fluorinated m-ZrO2(-111), F areal density 18.0 × 10¹⁴ cm⁻², reaction Zr* + 4 F* + H2O(g) → Zr vacancy + ZrF3(OH)(g) + HF(g) at a top Zr atom (originally bonded to 6 F; already out on the surface, 6.4 Å from its lattice site), for a reconstructed variant of the surface, lateral cell area 1.33 nm²; r2SCAN+rVV10 (remark: this method missed its lab check on which materials etch; the surface has many rebuilt forms, and lower ones may exist; the surface is metastable, as it has a lower form); overall reaction energy per atom removed: 3.05 eV
bulk crystalline BaF2 [Fm-3m], etch reaction BaF2(s) + 2 H(Me2amd)(g) → Ba(Me2amd)2(g) + 2 HF(g) (Me2amd = N,N'-dimethylacetamidinate); r2SCAN+rVV10; overall reaction energy per atom removed: 5.45 eV
clean bixbyite Y2O3(111), reaction Y* + 3 HCl(g) + 2 NH3(g) → Y vacancy holding 3 H + YCl3(NH3)2(g) at a top Y atom (originally bonded to 5 O), A = 1.94 nm² per surface cell; HSE06-D3(BJ)//r2SCAN+rVV10 (remark: not checked against measurements); overall reaction energy per atom removed: -2.90 eV
β-ZrF4(-111), reaction Zr* + 4 F* + 2 HNMe2(g) → Zr vacancy + ZrF2(NMe2)2(g) + 2 HF(g) at a top Zr atom (originally bonded to 6 F), 1.80 nm² cell; RPBE//r2SCAN+rVV10 (remark: r2SCAN+rVV10 missed its lab check on which materials etch); overall reaction energy per atom removed: 3.01 eV